We ran r2SCAN+rVV10 on amorphous Si₀.₅B₀.₂₇Mg₀.₂₃O₁.₄₀₁N₀.₁₅₆ (remark: a learned potential made the glass) and found that its mean bond length is 1.697 Å and its formation energy is -2.63 eV/atom.